First-principles data

VCo5Cu2 (space group I4/mmm, No. 139) by PBEsol (remark: doubtful) -> DOS near E_F (about ±0.4 eV) 1.267 states/eV per atom, spin polarisation near the Fermi level -42.55 %, largest local spin magnetic moment μ_spin 1.147 μ_B
AgCu6In (space group P-6m2, No. 187), neutral Cu vacancy defect (site 2 of 2), 24-atom supercell by HISS -> DOS near E_F (about ±0.4 eV) 0.208 states/eV per atom